Relaxed structures from a DFT study of ZnEt2 adsorbed on fluorinated MgO(111), with 13.1 bridging F per nm²

They can include metastable forms and reference structures, such as a clean host or a free molecule. Learned potentials proposed many of the starting structures, and made any amorphous part.

A slab (C4F24H10Mg36O24Zn), relaxed in r2SCAN+rVV10 with the first 24 atoms held:
99
Lattice="10.2758 0 0 -5.1379 8.8991 0 0 0 31" pbc="T T F"
F 3.424 0.003 5
F 8.561 0.003 5
F 0.855 1.486 5
F 5.992 1.486 5
F -1.715 2.969 5
F 3.424 2.969 5
F 0.855 4.452 5
F 5.992 4.452 5
F -1.714 5.936 5
F 3.424 5.936 5
F -4.283 7.419 5
F 0.855 7.419 5
Mg -0.002 0.003 5.961
Mg 5.136 0.003 5.961
Mg 2.567 1.486 5.961
Mg 7.705 1.486 5.961
Mg -0.002 2.969 5.961
Mg 5.136 2.969 5.961
Mg -2.571 4.452 5.961
Mg 2.567 4.452 5.961
Mg -0.002 5.936 5.961
Mg 5.136 5.936 5.961
Mg -2.571 7.419 5.961
Mg 2.567 7.419 5.961
O 1.711 0.003 7.177
O 6.848 0.003 7.177
O -0.859 1.486 7.177
O 4.279 1.486 7.178
O 1.711 2.969 7.177
O 6.848 2.969 7.177
O -0.859 4.452 7.177
O 4.279 4.452 7.177
O -3.427 5.935 7.177
O 1.71 5.935 7.176
O -0.859 7.419 7.178
O 4.28 7.419 7.176
Mg 3.423 0.003 8.391
Mg 8.56 0.003 8.387
Mg 0.855 1.486 8.388
Mg 5.992 1.486 8.39
Mg -1.716 2.97 8.388
Mg 3.423 2.969 8.39
Mg 0.854 4.453 8.388
Mg 5.992 4.452 8.389
Mg -1.715 5.936 8.389
Mg 3.422 5.935 8.387
Mg -4.282 7.419 8.388
Mg 0.854 7.419 8.39
O -0.001 0.003 9.598
O 5.136 0.003 9.601
O 2.565 1.486 9.603
O 7.704 1.486 9.6
O -0.002 2.969 9.599
O 5.136 2.969 9.601
O -2.571 4.452 9.601
O 2.566 4.453 9.6
O -0.003 5.934 9.6
O 5.136 5.935 9.598
O -2.572 7.419 9.602
O 2.567 7.418 9.598
Mg 1.709 0.003 10.82
Mg 6.848 0.002 10.821
Mg 4.28 1.486 10.822
Mg 9.415 1.487 10.807
Mg 1.709 2.969 10.814
Mg 6.848 2.97 10.819
Mg -0.859 4.454 10.817
Mg 4.28 4.454 10.816
Mg -3.427 5.935 10.817
Mg 1.71 5.934 10.816
Mg -0.859 7.419 10.818
Mg 4.28 7.415 10.805
F 3.423 0.003 11.776
F 0.844 1.487 11.782
F 5.994 1.486 11.779
F -1.713 2.969 11.776
F 3.422 2.974 11.772
F 0.854 4.45 11.778
F 5.992 4.454 11.777
F -1.716 5.936 11.778
F 3.423 5.939 11.777
F 0.853 7.415 11.773
F 5.985 7.417 11.776
F 3.434 8.897 11.767
H 7.867 1.462 13.953
H 2.324 2.103 13.961
H 2.417 7.799 13.964
H -3.194 8.46 13.986
H 1.091 8.648 14.746
C 1.676 0.2 14.834
Zn -0.231 0.529 14.791
C 8.134 0.839 14.813
H 3.604 1.249 14.809
C 2.532 1.474 14.828
C 2.166 8.447 14.808
H 7.885 1.436 15.697
H 2.349 2.087 15.714
H 2.329 7.86 15.715
H -3.237 8.505 15.728

A slab (C4F24H10Mg36O24Zn), relaxed in r2SCAN+rVV10 with the first 24 atoms held:
99
Lattice="10.2758 0 0 -5.1379 8.8991 0 0 0 31" pbc="T T F"
F 3.424 0.003 5
F 8.561 0.003 5
F 0.855 1.486 5
F 5.992 1.486 5
F -1.715 2.969 5
F 3.424 2.969 5
F 0.855 4.452 5
F 5.992 4.452 5
F -1.714 5.936 5
F 3.424 5.936 5
F -4.283 7.419 5
F 0.855 7.419 5
Mg -0.002 0.003 5.961
Mg 5.136 0.003 5.961
Mg 2.567 1.486 5.961
Mg 7.705 1.486 5.961
Mg -0.002 2.969 5.961
Mg 5.136 2.969 5.961
Mg -2.571 4.452 5.961
Mg 2.567 4.452 5.961
Mg -0.002 5.936 5.961
Mg 5.136 5.936 5.961
Mg -2.571 7.419 5.961
Mg 2.567 7.419 5.961
O 1.711 0.003 7.177
O 6.849 0.003 7.178
O -0.859 1.486 7.176
O 4.28 1.486 7.177
O 1.711 2.969 7.176
O 6.849 2.969 7.177
O -0.859 4.452 7.176
O 4.28 4.453 7.176
O -3.427 5.936 7.177
O 1.711 5.936 7.176
O -0.858 7.419 7.177
O 4.28 7.419 7.177
Mg 3.424 0.002 8.389
Mg 8.561 0.003 8.39
Mg 0.853 1.485 8.387
Mg 5.992 1.486 8.389
Mg -1.715 2.968 8.387
Mg 3.424 2.97 8.386
Mg 0.855 4.453 8.387
Mg 5.992 4.453 8.388
Mg -1.715 5.936 8.388
Mg 3.423 5.936 8.389
Mg -4.284 7.419 8.389
Mg 0.855 7.419 8.39
O -0.001 0.004 9.601
O 5.136 0.002 9.601
O 2.567 1.486 9.598
O 7.705 1.488 9.603
O -0.004 2.968 9.597
O 5.135 2.97 9.599
O -2.571 4.452 9.6
O 2.568 4.452 9.598
O -0.002 5.936 9.6
O 5.137 5.935 9.6
O -2.571 7.419 9.601
O 2.566 7.418 9.601
Mg 1.71 0.003 10.817
Mg 6.847 0.002 10.821
Mg -0.858 1.486 10.819
Mg 4.278 1.486 10.815
Mg 1.713 2.967 10.804
Mg 6.849 2.97 10.814
Mg -0.859 4.454 10.808
Mg 4.28 4.452 10.817
Mg 1.711 5.935 10.82
Mg 6.848 5.936 10.818
Mg -0.859 7.419 10.819
Mg 4.279 7.418 10.818
F 3.422 0.004 11.777
F 8.56 0.002 11.772
F 0.858 1.492 11.776
F 5.988 1.489 11.771
F -1.711 2.975 11.785
F 3.42 2.97 11.776
F 0.853 4.441 11.763
F 5.994 4.45 11.778
F -1.715 5.933 11.776
F 3.425 5.934 11.774
F -4.284 7.42 11.778
F 0.853 7.416 11.779
H 7.32 1.778 13.929
H 9.715 0.832 13.99
H 2.303 4.561 13.954
H -0.074 5.564 13.993
H 7.41 0.228 14.753
C 7.748 1.27 14.796
C 9.277 1.38 14.831
Zn -0.337 3.197 14.801
C 0.345 5.006 14.837
C 1.878 5.082 14.814
H 2.239 6.116 14.772
H 9.666 0.887 15.73
H 7.291 1.718 15.681
H 2.317 4.627 15.706
H -0.038 5.504 15.736

A slab (C4F24H10Mg36O24Zn), relaxed in r2SCAN+rVV10 with the first 24 atoms held:
99
Lattice="10.2758 0 0 -5.1379 8.8991 0 0 0 31" pbc="T T F"
F 3.424 0.003 5
F 8.561 0.003 5
F 0.855 1.486 5
F 5.992 1.486 5
F -1.715 2.969 5
F 3.424 2.969 5
F 0.855 4.452 5
F 5.992 4.452 5
F -1.714 5.936 5
F 3.424 5.936 5
F -4.283 7.419 5
F 0.855 7.419 5
Mg -0.002 0.003 5.961
Mg 5.136 0.003 5.961
Mg 2.567 1.486 5.961
Mg 7.705 1.486 5.961
Mg -0.002 2.969 5.961
Mg 5.136 2.969 5.961
Mg -2.571 4.452 5.961
Mg 2.567 4.452 5.961
Mg -0.002 5.936 5.961
Mg 5.136 5.936 5.961
Mg -2.571 7.419 5.961
Mg 2.567 7.419 5.961
O 1.71 0.003 7.177
O 6.849 0.003 7.176
O -0.858 1.486 7.177
O 4.279 1.486 7.177
O 1.711 2.97 7.176
O 6.848 2.969 7.177
O -0.858 4.452 7.177
O 4.279 4.452 7.177
O -3.428 5.935 7.176
O 1.711 5.936 7.177
O -0.858 7.419 7.176
O 4.28 7.419 7.177
Mg 3.424 0.003 8.389
Mg 8.561 0.003 8.388
Mg 0.854 1.486 8.387
Mg 5.992 1.486 8.389
Mg 3.424 2.969 8.388
Mg 8.56 2.97 8.389
Mg 0.854 4.453 8.387
Mg 5.992 4.453 8.389
Mg -1.715 5.936 8.388
Mg 3.423 5.936 8.388
Mg -4.283 7.418 8.388
Mg 0.855 7.419 8.388
O -0.002 0.004 9.601
O 5.137 0.003 9.598
O 2.565 1.487 9.6
O 7.704 1.485 9.599
O 0 2.968 9.599
O 5.135 2.969 9.601
O -2.572 4.454 9.598
O 2.567 4.453 9.6
O -0.001 5.935 9.599
O 5.135 5.936 9.6
O -2.572 7.417 9.598
O 2.568 7.419 9.601
Mg 1.711 0.001 10.813
Mg 6.848 0.004 10.819
Mg 4.281 1.486 10.816
Mg 9.416 1.487 10.812
Mg 1.71 2.97 10.811
Mg 6.846 2.97 10.818
Mg -0.859 4.455 10.814
Mg 4.279 4.453 10.817
Mg -3.427 5.935 10.817
Mg 1.711 5.936 10.816
Mg -0.857 7.417 10.815
Mg 4.279 7.418 10.814
F 3.424 0.001 11.76
F 8.565 0.004 11.779
F 0.854 1.486 11.787
F 5.992 1.486 11.777
F -1.715 2.971 11.761
F 3.418 2.968 11.779
F 0.856 4.451 11.775
F 5.99 4.453 11.777
F -1.715 5.936 11.776
F 3.423 5.936 11.777
F 0.855 7.418 11.776
F 5.989 7.419 11.775
H -2.993 8.342 13.938
H 3.846 1.398 14.019
H 8.085 1.502 13.984
H -0.435 3.396 13.97
H -0.691 8.815 14.749
C 2.262 0.098 14.807
C 3.677 0.691 14.834
Zn 0.837 1.404 14.785
C 8.274 2.166 14.831
C -0.573 2.726 14.826
H 7.523 2.963 14.785
H 8.072 1.588 15.735
H -0.42 3.354 15.711
H -3.02 8.347 15.677
H 3.869 1.232 15.763

A slab (C4F24H10Mg36O24Zn), relaxed in r2SCAN+rVV10 with the first 24 atoms held:
99
Lattice="10.2758 0 0 -5.1379 8.8991 0 0 0 31" pbc="T T F"
F 3.424 0.003 5
F 8.561 0.003 5
F 0.855 1.486 5
F 5.992 1.486 5
F -1.715 2.969 5
F 3.424 2.969 5
F 0.855 4.452 5
F 5.992 4.452 5
F -1.714 5.936 5
F 3.424 5.936 5
F -4.283 7.419 5
F 0.855 7.419 5
Mg -0.002 0.003 5.961
Mg 5.136 0.003 5.961
Mg 2.567 1.486 5.961
Mg 7.705 1.486 5.961
Mg -0.002 2.969 5.961
Mg 5.136 2.969 5.961
Mg -2.571 4.452 5.961
Mg 2.567 4.452 5.961
Mg -0.002 5.936 5.961
Mg 5.136 5.936 5.961
Mg -2.571 7.419 5.961
Mg 2.567 7.419 5.961
O 1.711 0.003 7.177
O 6.849 0.003 7.177
O -0.858 1.486 7.176
O 4.28 1.486 7.177
O 1.711 2.969 7.177
O 6.848 2.969 7.176
O -0.858 4.452 7.176
O 4.279 4.452 7.177
O -3.427 5.936 7.176
O 1.711 5.936 7.176
O -0.858 7.419 7.176
O 4.279 7.419 7.177
Mg 3.423 0.004 8.387
Mg 8.562 0.003 8.389
Mg 0.855 1.486 8.388
Mg 5.992 1.486 8.388
Mg 3.424 2.969 8.389
Mg 8.56 2.969 8.386
Mg 0.856 4.453 8.387
Mg 5.992 4.453 8.389
Mg -1.715 5.936 8.386
Mg 3.424 5.936 8.39
Mg -4.284 7.419 8.389
Mg 0.855 7.418 8.387
O -0.001 0.003 9.6
O 5.136 0.003 9.599
O 2.567 1.486 9.6
O 7.705 1.487 9.599
O -0.002 2.969 9.598
O 5.136 2.968 9.6
O -2.571 4.452 9.597
O 2.566 4.452 9.601
O 0 5.936 9.597
O 5.136 5.936 9.6
O -2.571 7.419 9.599
O 2.565 7.419 9.602
Mg 1.71 0.003 10.818
Mg 6.848 0.003 10.813
Mg -0.857 1.488 10.814
Mg 4.28 1.487 10.817
Mg 1.711 2.969 10.816
Mg 6.848 2.968 10.816
Mg -0.858 4.45 10.804
Mg 4.28 4.453 10.817
Mg -3.427 5.935 10.82
Mg 1.71 5.936 10.819
Mg -0.86 7.42 10.807
Mg 4.281 7.42 10.82
F 3.426 0.002 11.776
F 8.561 0.008 11.77
F 0.854 1.488 11.776
F 5.993 1.484 11.777
F -1.714 2.973 11.775
F 3.422 2.97 11.777
F 5.992 4.45 11.773
F 0.848 4.452 11.775
F -1.704 5.932 11.763
F 3.424 5.936 11.773
F -4.281 7.419 11.778
F 0.846 7.419 11.782
H -2.589 4.769 13.95
H 2.414 7.997 13.942
H 2.064 5.444 13.979
H -2.297 7.331 13.984
C -2.835 5.395 14.81
H 6.363 5.586 14.768
C 1.801 6.088 14.826
Zn -0.106 6.403 14.795
C -2.018 6.695 14.831
H 3.722 7.149 14.753
C 2.649 7.366 14.801
H -2.652 4.792 15.702
H 2.038 5.501 15.72
H -2.265 7.275 15.727
H 2.486 7.975 15.693
